{"compound": "Cu2Si", "space_group": "P-62m", "method": "r²SCAN", "lattice parameter along the a axis [Å]": 6.901, "c [Å]": 2.625, "volumetric mass density [g/cm^3]": 7.140, "average nearest-neighbor distance [Å]": 2.472, "minimum distance between any two atoms [Å]": 2.432}
{"compound": "Hf6Sb2As", "space_group": "P-62m", "method": "PET-OMat-S (machine-learned potential)", "lowest ω_opt(Γ) (< 0 if imaginary) [1/cm]": 49.49}
{"compound": "CsAuTeSe2", "space_group": "C2/c", "system": "(001) surface, 14.5 Å film", "method": "HSE", "IP [eV]": 5.23}
{"compound": "Zr4NbZn5", "space_group": "P4/mmm", "system": "neutral Zn vacancy (site 3 of 3), 40-atom cell", "method": "vdW-DF2", "D(E) averaged from about 0.4 eV below to about 0.4 eV above EF [states/eV per atom]": 0.737}
{"compound": "WVS4 (tungsten vanadium sulfide)", "space_group": "Pmma", "system": "two-dimensional structure, 2 layers thick", "method": "r²SCAN", "work function φ [eV]": 6.01}
{"compound": "intermetallic Li3Ag8", "space_group": "C2/m", "method": "r²SCAN", "average volume per atom [Å^3/atom]": 16.5}
{"compound": "Ti9MnGe7 (titanium manganese germanide)", "space_group": "P1", "system": "middle impurity pair", "method": "PET-OMat-S (machine-learned potential)", "E(pair) − E(isolated defects) [eV]": 0.144}
{"compound": "YWC2 (yttrium tungsten carbide)", "space_group": "Pnma", "method": "r2SCAN+D3(BJ)-ATM", "D(E) averaged from about 0.4 eV below to about 0.4 eV above EF [states/eV per atom]": 0.305}
{"compound": "HfPt3Se8", "space_group": "C2/m", "system": "sheet, 1 layer", "method": "HSE06+D3", "cleavage energy Ecl [J/m2]": 0.27}
{"compound": "NbSi4C5", "space_group": "R3m", "system": "neutral Si-on-Nb antisite defect (SiNb), calculated in a cell of 40 atoms", "method": "BEEF-vdW", "D(E) averaged from about 0.4 eV below to about 0.4 eV above EF [states/eV per atom]": 0.162}
{"compound": "DyOs2Si2 (dysprosium osmium silicide)", "space_group": "I4/mmm", "system": "substitutional Fe impurity at the Os site (FeOs), dopant: Fe, 25%", "method": "HISS", "D(E) averaged from about 0.4 eV below to about 0.4 eV above EF [states/eV per atom]": 0.304, "spin polarisation in the vicinity of the Fermi level [%]": 12.46, "total magnetic moment per cell [μB]": 11.82, "max. atomic spin moment ms [μB]": 5.034}
{"compound": "intermetallic Mo9Pt2Ag", "space_group": "P2/m", "system": "substitutional W impurity at the Mo site (WMo) (site 2 of 4), 1 in every 18 substituted", "method": "r2SCAN+rVV10+SOC", "remark": "doubtful: it includes the strain energy of another functional's geometry", "substitution energy [eV]": 0.20}